{"compound": "F on O's site in amorphous In-Ga-Zn oxide (In:Ga:Zn = 2:3:1)", "system": "at an O site originally bonded to Ga at 1.91 Å, Zn at 1.95 Å, Zn at 1.98 Å, In at 2.20 Å", "method": "r2SCAN", "remark": "a learned potential made the glass; not checked against measurements; one site in one model; the ion has left its site, so it's more like an interstitial near a neutral vacancy; a lower form of another sort isn't counted", "transition level below conduction band (+1/-1) [eV]": -0.40}
{"compound": "gas-phase reaction Al(CH3CH(CH2)CH3)2Br → AlH(CH3CH(CH2)CH3)Br + CH3C(CH2)CH3", "method": "ωB97M(2)//PBE0-D3(BJ)", "remark": "the same calculation in ωB97M-V missed its lab check on main-group barriers", "activation enthalpy at 298 K (one step) [kJ/mol]": 114.3}
{"compound": "the reaction SiH3N(CH3)2* → N(CH3)2* + SiH3* on Si-terminated tetragonal MoSi2(112)", "method": "harmonic transition-state theory on RPBE//rev-vdW-DF2", "log10 of the forward rate constant in s⁻¹ (200 °C)": 8.4, "log10 of the forward rate constant in s⁻¹ (300 °C)": 9.1, "log10 of the forward rate constant in s⁻¹ (400 °C)": 9.6, "log10 of the backward rate constant in s⁻¹ (300 °C, per site at unit coverages)": -1.2, "log10 of the reaction probability per collision from the gas (300 °C)": -7.6}
{"compound": "Pca21-phase ZrO2 doped with 6.25% Ga and 6.25% Sc (cation-site basis) and containing 3.12% compensating O vacancies (O-site basis)", "system": "zero stress, single Zr28Ga2Sc2O62 SQS, single domain, axis 1 ∥ long axis, axis 3 ∥ P (fluorite reference)", "method": "LDA", "remark": "not checked against measurements; the polar phase is strongly distorted", "piezoelectric constant e31 [C/m²]": -1.33, "piezoelectric constant e32 [C/m²]": -5.94, "piezoelectric constant e15 [C/m²]": -0.02, "piezoelectric constant e24 [C/m²]": 1.73}
{"compound": "rutile TiO2 with 2 Ba for Ti and 2 O vacancies in 8 formula units", "system": "lowest arrangement found, stress-free, space group Ima2, the ideal rutile cell's axes a ≤ b", "method": "PBEsol", "remark": "not checked against measurements; the rutile cell is probably only metastable; the rutile cell is partly reconstructed; functionals give different space groups; undoped rutile TiO2 comes out much too soft; includes local shifts around the defects", "mean polar displacement of Ti along a [Å]": 0.000, "mean polar displacement of Ti along b [Å]": 0.000, "mean polar displacement of Ti along c [Å]": 0.143, "ionic polarization from formal charges [μC/cm²]": 17.2}
{"compound": "AlCl3 adsorbed on zinc-blende ZnS(110), with one H2S for each top Zn, a third of them split into SH and H", "system": "associative (non-dissociative) adsorption at 0.82 nm⁻²", "method": "ωB97M-V//r²SCAN+rVV10", "remark": "not checked against measurements; counts from the monomer, though the vapour can be largely dimers", "adsorption energy (negative if bound) [eV]": -1.68}
{"compound": "cubic SrTiO3", "system": "Si replacing Ti (Si_Ti)", "method": "DD-RSH-CAM", "remark": "the carriers may be the host's own; a charge may not be stable", "transition level above valence band (+2/0) [eV]": 1.36, "transition level below conduction band (+2/0) [eV]": 2.91}
{"compound": "Pt3Si", "space_group": "Pnma, orthorhombic", "system": "r2SCAN-relaxed structure, c < a < b", "method": "HSE06", "ballistic conductance per area (across the (001) plane) [×10¹⁵ S/m²]": 0.240, "ballistic conductance per area (across the (100) plane) [×10¹⁵ S/m²]": 0.223, "ballistic conductance per area (across the (010) plane) [×10¹⁵ S/m²]": 0.281, "ballistic conductance per area (across the (110) plane) [×10¹⁵ S/m²]": 0.245, "ballistic conductance per area (across the (101) plane) [×10¹⁵ S/m²]": 0.235, "ballistic conductance per area (across the (011) plane) [×10¹⁵ S/m²]": 0.254}